Simulation summary

compound; symmetry; system; method; median MFP of heat-carrying phonons [nm]; κ-weighted median phonon speed [km s⁻¹]; median τ of heat-carrying phonons [ps]
Ba2OS; Pmn2_1; T/K = 300; r2SCAN+rVV10; 12; 1.8; 7.4